First-principles data

Compound	Symmetry	System	Theory	Substitution energy E_sub [eV]
trigonal Ga5AlN3P3	P3m1	carbon incorporated on the nitrogen sublattice (C_N) (next to 4 Ga), substitution level 1/12	SevenNet-l3i5 (machine-learned potential)	1.01
trigonal SnGe2SSe2	P3m1	bismuth incorporated on the sulfur sublattice (Bi_S), substitution level 1/4	GGA-PBEsol	1.75
orthorhombic MgSiO3	Imm2	germanium incorporated on the silicon sublattice (Ge_Si) (site 1 of 2), substitution level 1/6	GGA-PBE	3.09
C11b NbSi2	-	zirconium incorporated on the niobium sublattice (Zr_Nb), substitution level 1/9	PET-OMat-S (machine-learned potential)	0.30